{"compound": "MnAl3", "space_group": "P42/mnm", "system": "(100) surface, 12.4 Å film", "method": "r²SCAN+rVV10", "electron work function [eV]": 3.82}